Calculated properties

Crystal & Symmetry & System & Functional & Volume [Å³ per atom] \\
\hline
silver tetracyanoborate & P-43m & (001) in-plane biaxial strain of +1.6% & r2SCAN & 18.9 \\